## HfO2 in Pca21, F on O's site next to La on Hf's site, charge -1, spin 1/2, on the O site with 3 Hf at a mean 2.10 Å, about C1 symmetry, nucleus: Hf with 7 O at 2.05 to 2.25 Å, 3.14 Å from the atom with the most spin
r2SCAN on HSE06 geometries results
remark: this charge is never the stable one; the electron may be partly the host's own
spin-up minus spin-down electron count in the atom's Voronoi cell: 0.218 electrons